When monoclinic (P21/c) Hf0.5Zr0.5O2 with Y on 6.25% of the cation sites, Ce on 3.12% of the cation sites and compensating vacancies on 1.56% of the O sites (stress-free, one quasi-random Zr15Hf14Y2CeO63 cell) is calculated with PBEsol, the mean static dielectric constant at fixed strain is 19.6, the lowest principal low-frequency permittivity at constant strain, electronic plus ionic is 16.7, the ε2^S (static, ε1^S ≤ ε2^S ≤ ε3^S, principal values) is 20.0 and the largest principal static dielectric constant at fixed strain is 22.0. When the tetragonal polymorph of ZrO2 (P42/nmc) with 6.25% of its cation sites taken by Sc and 6.25% by V (stress-free, one quasi-random Zr28Sc2V2O64 cell) is calculated with r²SCAN (remark: the same calculation in r2SCAN+rVV10 missed its lab check; the tetragonal cell is distorted, and is tetragonal only on average; the cell is held, and may deform if free), the mean static dielectric constant at fixed strain is 46.1, the lowest principal low-frequency permittivity at constant strain, electronic plus ionic is 22.1, the ε2^S (static, ε1^S ≤ ε2^S ≤ ε3^S, principal values) is 46.2 and the largest principal static dielectric constant at fixed strain is 70.0. When perovskite-structured CaTiO3 ((111) film at +2% biaxial strain, space group Pc, pseudocubic axes a ≤ b ≤ c, single domain at 0 K and fixed strain) is calculated with PBEsol (remark: the same calculation in r2SCAN+rVV10 missed its lab check; the cell is polar, so this may be a frozen ferroelectric's response; r2SCAN+rVV10 overestimates undoped CaTiO3's permittivity), the isotropic average of the static dielectric tensor is 192, the out-of-plane static dielectric constant is 205, the static relative permittivity along the a axis is 244, the b-axis static dielectric constant is 244 and the c-axis static dielectric constant is 88.4. When the rutile modification of TiO2 ((100) film at -3% biaxial strain, space group Pnnm, the ideal rutile cell's axes, single domain at 0 K and fixed strain) is calculated with PBEsol (remark: the same calculation in r2SCAN+rVV10 missed its lab check; undoped rutile TiO2 comes out much too soft), the isotropic average of the static dielectric tensor is 208, the out-of-plane static dielectric constant is 273, the static relative permittivity along the a axis is 273, the b-axis static dielectric constant is 123 and the c-axis static dielectric constant is 229. We ran HSE06 on polar orthorhombic (Pca21) ZrO2 with La on 6.25% of the cation sites, Ce on 3.12% of the cation sites and compensating vacancies on 1.56% of the O sites (stress-free, one quasi-random Zr29La2CeO63 cell) and found that its mean static dielectric constant at fixed strain is 27.0, its static dielectric constant for E ∥ a (long axis), clamped cell is 22.5, its strain-clamped static dielectric constant εbb is 28.1 and its low-frequency dielectric constant along [001], the polar axis, at constant strain is 30.5. When tetragonal (P42/nmc) ZrO2 with Be on 3.12% of the cation sites and compensating vacancies on 1.56% of the O sites (clamped to the polar phase's (111) plane at 0% biaxial strain, in its own lowest orientation, one quasi-random Zr31BeO63 cell) is calculated with PBEsol (remark: the same calculation in r2SCAN+rVV10 missed its lab check), the mean static dielectric constant at fixed strain is 44.6, the out-of-plane static dielectric constant (constant strain, fourfold axis ~55° from the surface normal) is 39.3, the lowest principal low-frequency permittivity at constant strain, electronic plus ionic is 21.2, the ε2^S (static, ε1^S ≤ ε2^S ≤ ε3^S, principal values) is 48.8 and the largest principal static dielectric constant at fixed strain is 63.8. We ran r²SCAN on t-phase HfO2 (P42/nmc) with 3.12% Ba (cation-site basis) and 1.56% compensating O vacancies (O-site basis) (clamped to the polar phase's (111) plane at 0% biaxial strain, in its own lowest orientation, one quasi-random Hf31BaO63 cell) (remark: the same calculation in r2SCAN+rVV10 missed its lab check; the tetragonal cell is distorted, and is tetragonal only on average) and found that its mean static dielectric constant at fixed strain is 30.8, its out-of-plane static dielectric constant (constant strain, fourfold axis ~55° from the surface normal) is 30.1, its lowest principal low-frequency permittivity at constant strain, electronic plus ionic is 26.3, its ε2^S (static, ε1^S ≤ ε2^S ≤ ε3^S, principal values) is 29.3 and its largest principal static dielectric constant at fixed strain is 36.7. When t-phase ZrO2 (space group P42/nmc) (clamped to the polar phase's (011) plane at +1% biaxial strain, in its own lowest orientation) is calculated with LDA (remark: the same calculation in r2SCAN+rVV10 missed its lab check; functionals disagree widely), the mean static dielectric constant at fixed strain is 57.7, the clamped out-of-plane static dielectric constant with the c axis lying in the film plane is 52.9, the lowest principal low-frequency permittivity at constant strain, electronic plus ionic is 19.0, the ε2^S (static, ε1^S ≤ ε2^S ≤ ε3^S, principal values) is 52.9 and the largest principal static dielectric constant at fixed strain is 101.3. When tetragonal (P42/nmc) HfO2 with uncompensated O vacancies on 3.12% of the O sites (clamped to the polar phase's (111) plane at -2% biaxial strain, in its own lowest orientation, Hf32O62 cell) is calculated with r²SCAN (remark: the same calculation in r2SCAN+rVV10 missed its lab check; the tetragonal cell is distorted, and is tetragonal only on average), the mean static dielectric constant at fixed strain is 22.8, the out-of-plane static dielectric constant (constant strain, fourfold axis ~55° from the surface normal) is 18.4, the lowest principal low-frequency permittivity at constant strain, electronic plus ionic is 15.9, the ε2^S (static, ε1^S ≤ ε2^S ≤ ε3^S, principal values) is 21.3 and the largest principal static dielectric constant at fixed strain is 31.1. When ZrO2:La,Ta (3.12 and 3.12 cat%, respectively) in the monoclinic P21/c phase (stress-free, one quasi-random Zr30LaTaO64 cell) is calculated with HSE06, the mean static dielectric constant at fixed strain is 20.0, the lowest principal low-frequency permittivity at constant strain, electronic plus ionic is 16.7, the ε2^S (static, ε1^S ≤ ε2^S ≤ ε3^S, principal values) is 20.7 and the largest principal static dielectric constant at fixed strain is 22.7. When ZrO2 (polar orthorhombic Pca2₁) doped with Sr on 3.12% of the cation sublattice and charge-balanced by vacancies on 1.56% of O sites ((111) film at +3% biaxial strain, one quasi-random Zr31SrO63 cell) is calculated with r²SCAN (remark: not checked against measurements; the polar phase is strongly distorted), the mean static dielectric constant at fixed strain is 35.1, the film k value (static, out-of-plane, fixed strain) is 37.4, the mean high-frequency relative permittivity is 4.93, the static dielectric constant for E ∥ a (long axis), clamped cell is 24.0, the strain-clamped static dielectric constant εbb is 35.0 and the low-frequency dielectric constant along [001], the polar axis, at constant strain is 46.3. When HfO2 (polar orthorhombic Pca2₁) doped with Er on 6.25% of the cation sublattice and charge-balanced by vacancies on 1.56% of O sites ((111) film at 0% biaxial strain, one quasi-random Hf30Er2O63 cell) is calculated with PBEsol (remark: not checked against measurements), the mean static dielectric constant at fixed strain is 22.3, the film k value (static, out-of-plane, fixed strain) is 22.1, the mean high-frequency relative permittivity is 5.07, the static dielectric constant for E ∥ a (long axis), clamped cell is 19.8, the strain-clamped static dielectric constant εbb is 24.1 and the low-frequency dielectric constant along [001], the polar axis, at constant strain is 22.9.